First-principles data

Compound & Symmetry & Case & Theory & Result & experimental value \\
\hline
SnFe$_{3}$ & Pm$\bar{3}$m & - & DFT (PBE) & density ρ 8.58 g/cm^3; decomposition energy (negative if stable) 100 meV atom⁻¹; atomisation energy per atom 4.38 eV atom⁻¹; density of states at the Fermi level 0.85 per eV per atom & - \\
MgNa$_{2}$C$_{4}$ & P4$_{2}$/nnm & - & r2SCAN meta-GGA & density ρ 1.47 g/cm^3; decomposition energy (negative if stable) 170 meV atom⁻¹; atomisation energy per atom 4.73 eV atom⁻¹ & - \\
CoCaGe$_{2}$ & Cmcm & - & r2SCAN meta-GGA & density ρ 5.60 g/cm^3; decomposition energy (negative if stable) 51 meV atom⁻¹; atomisation energy per atom 4.05 eV atom⁻¹; density of states at the Fermi level 0.31 per eV per atom & - \\
pyrite-type NiSe$_{2}$ & - & NSP calculation & r2SCAN meta-GGA & density ρ 6.95 g/cm^3; atomisation energy per atom 3.49 eV atom⁻¹; density of states at the Fermi level 0.659 per eV per atom & NiSe2 (Pa-3): density 6.7948 g/cm³ (300 K) \\
BiTlTe$_{2}$ & R$\bar{3}$m & - & r2SCAN+rVV10 & density ρ 8.00 g/cm^3; atomisation energy per atom 2.82 eV atom⁻¹ & density 8.15 g/cm³ (X-ray density) \\
Sm3Cu3Sb4 & I-43d & - & DFT (PBE) & density ρ 8.21 g/cm^3; decomposition energy (negative if stable) -26 meV atom⁻¹ & - \\
Bi$_{2}$PbMg$_{5}$ & R$\bar{3}$m & - & r2SCAN meta-GGA & density ρ 5.64 g/cm^3; decomposition energy (negative if stable) 7 meV atom⁻¹; atomisation energy per atom 2.25 eV atom⁻¹; density of states at the Fermi level 0.03 per eV per atom & - \\
Ga$_{2}$CuLi$_{7}$ & Imma & - & DFT (PBE) & density ρ 2.65 g/cm^3; decomposition energy (negative if stable) 40 meV atom⁻¹; atomisation energy per atom 2.16 eV atom⁻¹; density of states at the Fermi level 0.30 per eV per atom & - \\
Ra2Fe2OSe2F2 & I4/mmm & - & r2SCAN meta-GGA & density ρ 7.10 g/cm^3; decomposition energy (negative if stable) 56 meV atom⁻¹; atomisation energy per atom 4.66 eV atom⁻¹ & - \\
cubic perovskite CsCaF3 & Pm-3m & - & r2SCAN+rVV10 & density ρ 4.22 g/cm^3; atomisation energy per atom 4.92 eV atom⁻¹ & - \\
2H-WTe$_{2}$ & - & NSP calculation & r2SCAN+rVV10 & density ρ 9.46 g/cm^3; atomisation energy per atom 4.55 eV atom⁻¹ & WTe2 (Pmn21): density 9.43 g/cm³ \\
TlSbO$_{3}$ & R$\bar{3}$ & - & optB86b-vdW & density ρ 6.97 g/cm^3; decomposition energy (negative if stable) -83 meV atom⁻¹ & - \\
VMgLa$_{2}$O$_{6}$ & P2$_{1}$/c & - & r2SCAN+U & density ρ 6.18 g/cm^3; decomposition energy (negative if stable) 28 meV atom⁻¹ & - \\
H2IBrO2 & P-1 & - & r2SCAN+D4 & density ρ 3.52 g/cm^3 & - \\
MgBaH$_{4}$ & Cmcm & - & r2SCAN meta-GGA & density ρ 3.40 g/cm^3; decomposition energy (negative if stable) 5 meV atom⁻¹; atomisation energy per atom 2.69 eV atom⁻¹ & - \\
Ir$_{2}$FeHf & Fm$\bar{3}$m & - & r2SCAN meta-GGA & density ρ 16.55 g/cm^3; decomposition energy (negative if stable) 168 meV atom⁻¹; atomisation energy per atom 6.85 eV atom⁻¹; density of states at the Fermi level 0.90 per eV per atom & - \\